Calculations on Y2Cl2IBr3 (P1) with PET-OMat-S+D3(BJ) (machine-learned potential) yield a B0 of 10 GPa.

Calculations on ordered LaNiAs0.5P0.5 (P-6m2, hexagonal) with MACE-MPA-0 (machine-learned potential) yield a B0 of 96 GPa.

Calculations on Li2YZr (Fm-3m, cubic) with HISS yield a B0 of 44 GPa.

Calculations on AlMo4W3 (Pmmm, orthorhombic) with PBEsol yield a B0 of 266 GPa.

With PET-OMAD-S (machine-learned potential), we obtain for wolframite InNbO4 a B0 of 168 GPa. In the lab, InNbO4 (P2/c) shows a bulk modulus of 179 GPa (wolframite).

With PBEsol, we obtain for ordered Ta0.25Nb0.75As (C2, monoclinic) a B0 of 181 GPa.

Calculations on F2O2Pt (P-1, triclinic) with rVV10 yield a B0 of 36 GPa.

Calculations on AuCuIn (Imma, orthorhombic) with HSE06 yield a B0 of 83 GPa.

With HSE06, we obtain for Sr4Zn (I4/mmm, tetragonal) a B0 of 15 GPa.

Calculations on BGaS4Sr (P4/nbm, tetragonal) with MACE-MPA-0 (machine-learned potential) yield a B0 of 40 GPa.

With r2SCAN, we obtain for Ga3NP2 (Imm2) a B0 of 109 GPa.

Calculations on Au2InSn (Pm, monoclinic) with PBEsol yield a B0 of 84 GPa.

With PET-MAD-S 1.6 (machine-learned potential), we obtain for CN5Nb6 (P-31m, trigonal) a B0 of 257 GPa.

With PET-OMAD-S (machine-learned potential), we obtain for Mg4N6NbP (Cm, monoclinic) a B0 of 137 GPa.

Calculations on GePbPt2Ti2 (R3m, rhombohedral) with LDA yield a B0 of 158 GPa.

Calculations on SbAs3S2Se4 (Cm) with PET-OMat-S+D3(BJ) (machine-learned potential) yield a B0 of 33 GPa.

With MACE-MPA-0 (machine-learned potential), we obtain for NbVMo2 (Fm-3m) a B0 of 249 GPa.

Calculations on Au9LiPt2 (P-3m1, trigonal) with PBEsol yield a B0 of 171 GPa.

With PET-OMat-S (machine-learned potential), we obtain for As2CaMgRb2 (P-4m2, tetragonal) a B0 of 22 GPa.

With PBEsol, we obtain for AsSiTi6 (Pm-3, cubic) a B0 of 139 GPa.

Calculations on FeSbZn (P4/nmm, tetragonal) with PBEsol yield a B0 of 119 GPa.

With PBEsol, we obtain for AgAlGaLiS4 (I-4, tetragonal) a B0 of 60 GPa.

With PET-OMat-S (machine-learned potential), we obtain for Lu2SeSi (P4/mmm, tetragonal) a B0 of 76 GPa.

With PET-OMat-S+D3(BJ) (machine-learned potential), we obtain for AgHgAlTe3 (Cm) a B0 of 45 GPa.

With PET-OMAD-S (machine-learned potential), we obtain for HgPbSSe (P3m1, trigonal) a B0 of 46 GPa.

With SevenNet-0 (machine-learned potential), we obtain for Al8CuTi2 (P4/mmm, tetragonal) a B0 of 92 GPa.

With HSE06+D3(BJ), we obtain for CuSiS3 (Pmma) a B0 of 39 GPa.

Calculations on InPdPtY (F-43m, cubic) with HSE06 yield a B0 of 120 GPa.

Calculations on ordered KLiTe0.5Se0.5 (Pmc21, orthorhombic) with PET-OMAD-S (machine-learned potential) yield a B0 of 22 GPa.

With PBEsol, we obtain for InMo3 (P4/mmm, tetragonal) a B0 of 185 GPa.

With PBEsol, we obtain for BiCu5 (C2/m, monoclinic) a B0 of 116 GPa.

With MACE-MPA-0 (machine-learned potential), we obtain for AuBa2Mg (Amm2, orthorhombic) a B0 of 20 GPa.